First-principles data

| Compound | Space group | Case | Theory | Result |
|---|---|---|---|---|
| CaRuIrSi<sub>2</sub> | I-4m2 | (001) slab | r²SCAN | WF 1.97 eV |
| Ta2SiO7 | C2 | - | r2SCAN+rVV10 | magnetic moment per atom 0.00 μB per atom |